| crystal | space group | case | method | remark | me* [m_e] | measured |
|---|---|---|---|---|---|---|
| GaBN2 | R3m, No. 160 | - | r2SCAN | - | 0.42 | - |
| SrBi2SnO6 | R3, No. 146 | under biaxial strain of -0.8% in the (10-10) plane | PBEsol | doubtful | 1.12 | - |
| Ba3Ca2Nb4O15 | P3m1, No. 156 | - | r2SCAN | - | 0.95 | - |
| Ga2TeSe4 | I4/m, No. 87 | uniaxial strain ∥ [001]: +2%, transverse dimensions constant | GLLB-SC | - | 0.27 | - |
| Ti2RuNiSb2 | I-42d, No. 122 | - | PBEsol | - | 0.97 | - |
| C10H6Tl2F4N4 | C2/m, No. 12 | - | PBEsol+D3(BJ) | - | 2.38 | - |
| Mo3S4Se2 | Cm, No. 8 | under biaxial strain of +3% in the (001) plane | GFN1-xTB (tight binding) | doubtful: it relaxed to a cell whose proportions differ from the given one's by over 8% | 0.85 | - |
| C16H11N3 | P-1, No. 2 | - | LDA | - | 5.72 | - |
| Tl6OSe2 | P-3m1 | - | MVS | - | 0.18 | - |
| 2H-MoTe2 | P63/mmc, No. 194 | under biaxial strain of -0.75% in the (11-20) plane | vdW-DF3-opt2 | doubtful | 0.49 | - |
| CsKIn2F6 | R3 | +1.6% biaxial strain in the (10-10) plane | LDA | doubtful | 0.67 | - |
| Zn2Si2P3As | C2, No. 5 | - | PBEsol+D3 | doubtful | 0.34 | - |
| Na2SiS3 | C2/m, No. 12 | - | r2SCAN | - | 0.72 | - |
| PbCd2HgSe4 | Aem2 | - | PBEsol | - | 0.29 | - |
| Mg2Hg3Te5 | I-4m2, No. 119 | - | PBEsol | doubtful: the gap is so narrow that the bands may be inverted | 0.03 | - |
| SnZn6S7 | R3m, No. 160 | - | PBEsol | doubtful: the gap is so narrow that the bands may be inverted | 0.88 | - |
| InCuTiCl6 | P312, No. 149 | - | r2SCAN | doubtful | 1.93 | - |
| Rb2SrF2I2 | I4/mmm, No. 139 | fixed Rb2CaF2I2 cell | r2SCAN | - | 0.36 | - |
| SnO2 | Fd-3m, No. 227 | - | r2SCAN | - | 0.34 | SnO2 (P42/mnm): electron mass 0.3 m_e (density-of-states) |
| C7H5NO5 | P-1, No. 2 | - | r2SCAN+D3(BJ) | doubtful | 3.50 | - |
| YSc3In2N6 | Amm2, No. 38 | under biaxial strain of -2.4% in the (001) plane | vdW-DF-cx | doubtful | 0.35 | - |
| Xe | P63/mmc, No. 194 | - | HSE06+D3 | - | 0.45 | - |
| C6N6O3 | P21 | at 6 GPa | HISS | doubtful | 1.96 | - |
| MgHgZnS3 | Imm2, No. 44 | - | PBEsol | - | 0.15 | - |
| Sn3As4 | P-43m | at 1 GPa | MS2 | - | 0.27 | - |
| C6Cl2N2S4 | P21/c, No. 14 | - | r2SCAN+D3(BJ) | - | 1.49 | - |
| C20F14N4 | P-1, No. 2 | under 3 GPa pressure | rVV10 | doubtful | 3.26 | - |
| LiCa2AgCl6 | R3, No. 146 | under 2 GPa pressure | LDA | - | 0.47 | - |
| InI3 | - | sheet | PBEsol | - | 1.09 | - |
| NbOBr3 | Aem2, No. 39 | - | LDA+U | doubtful | 2.38 | - |
| Ba2VInAl2S8 | P-42m | - | r2SCAN | doubtful | 3.29 | - |
| Mg2Cd5STe6 | Cm, No. 8 | uniaxial strain ∥ [010]: +2%, transverse dimensions constant | PBEsol | - | 0.10 | - |